DFT results

Task: estimate the DFT-HSE06 result for rhombohedral Y3Co7Pt2 in R-3m, #166.
Answer: net moment 1.0 μB per atom

Task: estimate the DFT-PBEsol result for orthorhombic NbW3Mo in Fmm2, #42 (P = 4 GPa).
Answer: volume 16 Å³ per atom

Task: estimate the rVV10 result for orthorhombic ZrFeH in Pmma, #51.
Answer: lowest optical phonon at the zone centre (negative if imaginary) 131.9 cm⁻¹

Task: estimate the rVV10 result for tetragonal PbO ([100]–[001] shear strain: +2.25%).
Answer: mean electron mass 0.31 electron masses

Task: estimate the DFT-r2SCAN result for hexagonal ZrNi7 in P-6m2, #187.
Answer: transverse speed of sound in a polycrystal 2.549 km/s and elastic Debye temperature 376.6 K

Task: estimate the DFT-r2SCAN result for cubic LiZrPdGa in P-43m, #215.
Answer: calculated band gap 0.0 eV

Q: What does TASK give for tetragonal ordered Cs0.5K1.5S in P-4m2, #115 (same cell size and shape as CsRb3S2)?
A: The calculated band gap is 4.7 eV.

Q: What does MACE-MPA-0 (machine-learned potential) give for PuAl3 in Pm-3m (remark: not the ground state)?
A: The volume is 19 Å³ per atom.

Q: What does DFT-HSE06 give for rhombohedral CsOsF6 in R-3m, #166 (-0.5% uniaxial strain parallel to [1-100]) (remark: doubtful)?
A: The mean electron mass is 6.00 electron masses.

Q: What does r2SCAN+rVV10 give for cubic MnHg3Se4 in P-43m, #215 (-0.5% isotropic strain within the (111) plane)?
A: The net moment is 0.6 μB per atom.

Q: What does DFT-r2SCAN give for MnSn2TaO8 in Immm?
A: The net moment is 0.3 μB per atom.

Q: What does r2SCAN+D3(BJ) give for CaAsS3 in R-3 (on the lattice of CaPS3)?
A: The mean electron mass is 0.74 electron masses.

Task: estimate the r2SCAN+SOC result for cubic In7Te in Fm-3m, #225 (remark: doubtful: the k-mesh, or the interpolation on it, may be too coarse).
Answer: density of states within about 0.2 eV of the Fermi level 0.356 states/eV per atom

Task: estimate the PBEsol+SOC result for hexagonal Hf2CAs in P6_3/mmc, #194 (+1% isotropic strain within the (0001) plane).
Answer: density of states within about 0.2 eV of the Fermi level 0.527 states/eV per atom, energy relative to the unstrained cell 2.372 meV/atom and mean in-plane stress, positive in tension 2.468 GPa

Task: estimate the optPBE-vdW result for orthorhombic Mg3Hg2Se2Te3 in Imm2, #44.
Answer: volume 33 Å³ per atom

Q: What does optPBE-vdW give for monoclinic Ba3Au2P4 in C2/m, #12?
A: The energy of formation is -0.9 eV per atom.

Q: What does AK13 give for monoclinic AsOF in P2_1, #4 (+1% (010) biaxial strain, out-of-plane dimension fixed)?
A: The hole mass (harmonic mean over directions) is 2.165 m_e.

Q: What does DFT-HSE06 give for tetragonal TiPdNi2Ge2 in P4mm, #99?
A: The volume is 14 Å³ per atom.

Q: What does PBEsol+SOC give for tetragonal VRh in P4/mmm, #123?
A: The density of states within about 0.2 eV of the Fermi level is 1.078 states/eV per atom.

Task: estimate the BEEF-vdW result for Cu2TiSeTe2 in Cmc21 (-1.5% uniaxial strain along [010], other dimensions held) (remark: doubtful: the cells may be in different spin or electronic states, so their differences needn't come from the stated change).
Answer: energy relative to the unstrained cell 2.637 meV/atom and uniaxial stress, positive in tension -0.669 GPa

Task: estimate the DFT-r2SCAN result for CdZnSeTe in Pmm2.
Answer: volume 28 Å³ per atom

Q: What does DFT-r2SCAN give for tetragonal Ba4Zr3TiO12 in P4/mmm, #123 (P = 4 GPa) (remark: doubtful)?
A: The hole mass (harmonic mean over directions) is 1.450 m_e.

Q: What does PBEsol+D3(BJ) give for orthorhombic CdAg3 in Cmcm, #63?
A: The density of states within about 0.2 eV of the Fermi level is 0.236 states/eV per atom.

Q: What does DFT-PBEsol give for orthorhombic Cu2CoS3 in Pmmn, #59?
A: The density of states within about 0.4 eV of the Fermi level is 0.666 states/eV per atom.